Calculated properties

| compound | symmetry | theory | result |
|---|---|---|---|
| MoTeO6 | #2 | r²SCAN | enthalpy of formation -1.49 eV/atom |
| Ca16Y31CoO64 | R-3m | r²SCAN | net magnetization 0.00 μB per atom |
| Mo4LaNa3O12 | #204 | r²SCAN | elastic shear modulus 99 GPa; E-modulus 246 GPa |
| AlSc2Cu3O6 | #167 | r2SCAN, without spin-orbit coupling, over all directions | effective mass of electrons 1.93 m0 |